## SnSi$_{6}$C (space group Pm), -1.5% biaxial strain in the (100) plane
r²SCAN results
remark: without LO-TO splitting
ω$_{max}$(Γ): 745 cm-1

## Cd$_{6}$BeS$_{7}$ (space group R3m)
TASK results
harmonic mean of the directional hole effective masses: 0.570 m0

## CaLa$_{2}$PtN (space group P4/mmm)
r²SCAN results
remark: without LO-TO splitting
ω$_{max}$(Γ): 437 cm-1

## MgAu$_{2}$Al (space group Cm)
vdW-DF3-opt1 results
average DOS within approximately ±0.2 eV of the Fermi level: 0.232 states/eV per atom
average electron speed at the Fermi level: 10.43 10⁵ m/s